* GaPr4La2Li2 [I4/mmm]: r2SCAN bulk modulus 27 GPa
* Au2Pd7Sc3 [P4/mmm]: r2SCAN+rVV10 bulk modulus 168 GPa
* V6ON5 [P-62m]: PBEsol bulk modulus 352 GPa
* InCl2F [Immm]: r2SCAN+rVV10 bulk modulus 30 GPa